When the gas-phase reaction Fe(vtms)(CO)4 → Fe(CO)4 + SiMe3(vinyl) (vtms: vinyltrimethylsilane) is calculated with PBE0-D3(BJ) (remark: this method missed its lab check; a ground state's spin is unsure), the bond dissociation energy at 298 K (as an enthalpy) is 116.1 kJ mol⁻¹ and the reaction entropy at 298 K and 1 bar is 217 J/(mol K).